First-principles data

crystal	symmetry	case	theory	surface energy per unit area [J/m^2]
mercury(II) sulfate	Pmn2_1	(100) slab, film 6.6 angstroms in thickness	SevenNet-l3i5 (machine-learned potential)	0.20